First-principles data

When the lanthanum–hydrogen complex (La_Al–H_i) in α-Al2O3 (R-3c) (charge 0, spin 1/2, about C1 symmetry, nucleus: Al with 6 O at 1.86 to 1.98 Å and 1 H at 1.90 Å, 1.9 Å from the atom with the most spin) is calculated with HSE06 (remark: this charge is never the stable one; the isotropic part lacks core polarization), the principal ²⁷Al hyperfine value (smallest in size) is -22.6 MHz, the principal ²⁷Al hyperfine value (middle in size) is -32.6 MHz and the principal ²⁷Al hyperfine value (largest in size) is -32.7 MHz.

We ran HSE06 on the calcium–zinc complex (Ca_Al–Zn_Al) in Al1 N1 (charge 0, spin 1, about C1 symmetry, nucleus: Al with 4 N at 1.86 to 1.88 Å, 5.32 Å from the atom with the most spin) (remark: the isotropic part lacks core polarization) and found that its principal ²⁷Al hyperfine value (smallest in size) is -11.7 MHz, its principal ²⁷Al hyperfine value (middle in size) is -12.8 MHz and its principal ²⁷Al hyperfine value (largest in size) is -12.9 MHz.